Formula	Space group	Functional	Remark	Formation energy referenced to the P4/mmm phases of FeSi2 and FeSn2 [meV/atom]
Fe2SnSi3	I4mm	LAK	doubtful: it includes the strain energy of another functional's geometry	159.4